Calculated properties

PBEsol + Boltzmann transport predicts that bcc Mo(100) roughened by 0.5 monolayer of its own atoms on random lattice sites and then under a thin melt-quenched MoO3 layer (43×10¹⁴ atoms/cm² in the layer, 2-sample average, 159 Å² lateral cell) (remark: the same calculation in r2SCAN missed its lab check; a learned potential made the layer; the bare face reconstructs in this cell; a lower electronic state was found but not used) has a diffuse scattering fraction 1 - p (0 for specular scattering) of 0.712 and a slope of film resistivity versus inverse thickness per surface, thick-film limit of 8.72 μΩ cm nm.
harmonic transition-state theory on r²SCAN+rVV10//rev-vdW-DF2 predicts that the surface reaction Ir(CH$_{2}$CHCH$_{2}$)(CO)$_{3}$* + O* ⟶ Ir(CH$_{2}$CCH$_{2}$)(CO)$_{3}$* + OH* on the Ir(111) slab (remark: the same calculation in rev-vdW-DF2 missed its lab check on barriers; the barrier may be far too high, as the path may not begin at the reactant's lowest pose) has a common logarithm of the rate constant of the back reaction in s⁻¹ per site, at 300 °C and unit coverages of -1.2.
rev-vdW-DF2 predicts that decomposition of adsorbed HCOOH to adsorbed HCO and adsorbed OH on the W(110) surface has a stretched C-O bond length in the TS geometry (bond breaking) of 1.87 Å, a magnitude of the imaginary vibrational wavenumber at the saddle point, slab kept rigid of 411 cm^-1, a net charge on the adsorbate at the saddle point (Bader partitioning) of -1.17 e and an E$_{ZPE}$(TS) − E$_{ZPE}$(IS) of -0.07 eV.
CCSD(T)//ωB97X-D3(BJ) gives the gas-phase dissociative electron attachment e⁻ + TeMe(NCO) → TeMe⁻ + NCO (remark: not checked against measurements) a reaction threshold energy from thermochemistry at 0 K of 0.92 eV.
transition-state theory on rev-vdW-DF2//r²SCAN+rVV10 gives the reaction SiHCl3(g) → SiHCl2* + Cl* (dissociative adsorption) at the two atoms of one dimer (bare Si and bare Si) on otherwise hydrogen-covered Si$_{0.75}$Ge$_{0.25}$(001)-(2×1) surface (surface cell area 2.41 nm²) (remark: r2SCAN+rVV10 missed its lab check on barriers; one random arrangement of the alloy) a common logarithm of the barrier-crossing frequency per free site, in s⁻¹, from the gas at 1 Torr and 400 °C of 1.8, a common logarithm of the barrier-crossing frequency per free site, in s⁻¹, from the gas at 1 Torr and 600 °C of 1.7, a common logarithm of the barrier-crossing frequency per free site, in s⁻¹, from the gas at 1 Torr and 800 °C of 1.7, a common logarithm of the barrier-crossing frequency per free site, in s⁻¹, from the gas at 1 Torr and 1000 °C of 1.7, a log10 k$_{ads}$→TS (k in s⁻¹) at 400 °C of 10.3 and a log10 k$_{ads}$→TS (k in s⁻¹) at 600 °C of 10.6.
transition-state theory on ωB97M(2)//PBE0-D3(BJ) predicts that the gas-phase reaction Si(NHEt)(NMe2)3 → Si(NH2)(NMe2)3 + C2H4 (remark: not checked against measurements) has a log10 of the high-pressure-limit rate constant in s⁻¹ at 200 °C of -19.1, a log10 of the high-pressure-limit rate constant in s⁻¹ at 300 °C of -13.4 and a log10 of the high-pressure-limit rate constant in s⁻¹ at 400 °C of -9.4.
ωB97M-V//ωB97X-D3(BJ) predicts that the breakup of the free negative ion GeOI$_{2}$⁻ into GeOI⁻ and I fragments (remark: not checked against measurements) has an energy change on dissociation at 0 K of 1.09 eV.
DD-RSH-CAM predicts that Ge on Nb's site in B-Nb2O5 (C2/c) (remark: this method missed its lab check on levels) has a no-phonon line energy for electron trapping by the defect in charge state 0 of 2.92 eV, a relaxation energy for electron capture in charge state 0 of 1.80 eV, an average vibrational quantum for electron capture by a centre of charge 0 of 49 meV, a lower-bound estimate of the Huang–Rhys parameter S for electron trapping in charge state 0 of 36.6, a classical barrier for electron capture by multiphonon emission at a center of charge 0 of 0.17 eV and a luminescence peak if a centre of charge 0 captures an electron radiatively of 1.12 eV.
HSE06 gives C in an interstitial position in low quartz (O$_{2}$Si) (charge -1, spin 1/2, about C1 symmetry, nucleus: Si with 3 O at 1.62 to 1.63 Å and 1 C at 1.81 Å, 1.81 Å from the atom with the most spin, mean of 2 alike) (remark: the isotropic part lacks core polarization) a ²⁹Si HFC A$_{xx}$ (principal value of smallest magnitude) of 37.6 MHz, a ²⁹Si A-tensor principal component of second-largest magnitude of 46.1 MHz and a largest-magnitude principal component of A(²⁹Si) of 47.6 MHz.
PBEsol on HSE06 geometries gives an O interstitial in monoclinic O$_{2}$Zr (charge -1, spin 1/2, about C1 symmetry, nucleus: O with 1 O at 2.04 Å and 3 Zr at 2.10 to 2.21 Å, 2.04 Å from the atom with the most spin) (remark: this charge is never the stable one) an isotropic ¹⁷O HFCC of -35.2 MHz, an electron–nuclear dipolar coupling constant T for ¹⁷O (A∥ = A$_{iso}$ + 2T) of -61.1 MHz, a nuclear quadrupole coupling constant of ¹⁷O of -3.98 MHz and a N↑ − N↓ in the atom's Voronoi cell of 0.381 electrons.
scalar-relativistic ωB97M-V gives an isolated neutral Si–Ni atom pair (lowest state found, referenced to the free atoms) (remark: not checked against measurements) a pair interaction energy at an interatomic distance of 1.8 Å of -1.890 eV.
HISS gives a Ge-vacancy complex in diamond (C) (N↑ − N↓ equivalent to 2 μB at q = 0 and 1 μB at q = -1) a mass-weighted lattice relaxation ΔQ between the 0 and -1 charge states of 1.02 amu^½ Å and a max. atomic displacement, 0/-1 of 0.11 Å.
DD-PBE0 gives one F atom replacing one O atom in amorphous Ga-Zn oxide (Ga:Zn atomic ratio 1:2) (O site, original bond lengths 1.89 Å (Ga) and 1.96, 2.01, 2.02 Å (Zn), Fermi energy at the CBM, relative to ½F$_{2}$ and ½O$_{2}$) (remark: a learned potential made the glass; not checked against measurements; one site in one model) a defect formation energy, q = +1 of -0.20 eV.
r²SCAN on r²SCAN+rVV10 geometries gives a Br atom (no bond to the surface; accepting 2 H bonds from N) of reacted HBr (split into Br (with no bond to the surface) and H (on N)) on Si(100)-(2×1) with every dimer capped by one NH$_{2}$ and one H, the NH$_{2}$ groups aligned on one side of the row (adsorbed at a surface density of 0.85 × 10¹⁴ per cm²) (remark: other products may be lower) a ground-state q$_{Bader}$(Br) of -0.73 e, a final-state Bader charge of Br, including the core-hole charge of 0.04 e and a ΔN$_{Bader}$ of the adsorbate (core-hole state minus ground state, overestimates charge transfer) of 0.23.
r²SCAN+rVV10 gives Pca2₁ Hf$_{0.5}$Zr$_{0.5}$O$_{2}$ with 12.5% Er on cation sites, compensated by vacancies on 3.12% of O sites (unstressed, a single quasi-random Hf$_{14}$Zr$_{14}$Er$_{4}$O$_{62}$ supercell, uniform P reversal in which polar and spacer layers trade places) (remark: 4f levels left out) a transition-state volume per cation of 34.20 Å³ and a calculated bandgap (at the transition state) of 4.13 eV.
r2SCAN gives O-vacancy defect near the interface of an amorphous Al$_{2}$O$_{3}$ film on amorphous In$_{3}$GaZn$_{2}$O$_{8}$ (2.6 Å into the amorphous In3GaZn2O8 from interface 1, total charge 0, reaction: the O vacancy + H2 → 2 H on its cations) (remark: one path at one site in one model; not checked against measurements) an E$_{a}$,rev of 0.91 eV.
HSE06 ΔSCF on r²SCAN geometries gives a gallium–nitrogen divacancy in wurtzite GaN (charge -2, atom: Ga with 3 N at 1.96 to 1.99 Å, 1.8 Å from the defect) (remark: such values missed their lab check, which had only other elements) a change in gallium 2p binding energy from its perfect-crystal value of -0.44 eV.
CCSD(T)//PBE0-D3(BJ) predicts that the gas-phase reaction Ti(SiH3)Cl3 → Ti(SiH3)Cl2 + Cl has a bond dissociation enthalpy at 298 K of 424.4 kJ/mol.
HSE06 gives B incorporated on the C sublattice complexed with a C interstitial in 4H-CSi (P6$_{3}$mc) (4H, C(k) site, q = 0, S = 1/2, approx. Cs symmetry) (remark: this charge is never the stable one) a summed spin population Σρ(B) of 0.07 electrons, a summed spin population Σρ(C) of 0.65 electrons and a summed spin population Σρ(Si) of 0.28 electrons.
HSE06 gives NiSbSe (P213) (r2SCAN structure) a Sharvin conductance per unit area through the (001) plane of 0.326 ×10¹⁵ S/m², a Sharvin conductance per unit area through the (110) plane of 0.299 ×10¹⁵ S/m² and a Sharvin conductance per unit area through the (111) plane of 0.306 ×10¹⁵ S/m².
rev-vdW-DF2 gives Si-terminated IrSi(011) slab (axes b < a < c) carrying adsorbed SiF$_{3}$ a q$_{Bader}$(ads) of 0.23 e, a change in work function due to adsorption of one adsorbate per 1.57 nm² of 0.43 eV and a highest harmonic wavenumber of the adsorbate of 850 cm^-1.
HSE06 on r²SCAN geometries gives an O atom (bonded to 4 In; 3.16 Å from the defect) at an O vacancy holding one H (charge +1; as H on metal; the missing O was bonded to 2 In and 1 Ga; nearest metals Ga at 1.8 Å, In at 2.6 Å, In at 2.6 Å, Ga at 2.9 Å and In at 3.6 Å) in In-Ga-O in the amorphous phase (In:Ga at. ratio 3:1) (remark: such values missed their lab check; a learned potential made the glass) a ¹⁷O quadrupole coupling C_Q (eQV_zz/h) of -4.13 MHz.
r2SCAN predicts that wurtzite GaN with Ca on 8.33% of the cation sites and Zr on 8.33% of the cation sites ((0001) film at -2% biaxial strain, one quasi-random Ga40Ca4Zr4N48 cell) (remark: not checked against measurements) has a unit-cell dimension a of 3.208 Å and a cell length c of 5.314 Å.
B2GP-PLYP-D3(BJ)//ωB97X-D3(BJ) gives gaseous RuCl3(OH)⁻ (quartet, anion of: trichloro(hydroxo)ruthenium) an electronic energy of the doublet relative to the quartet of 0.58 eV.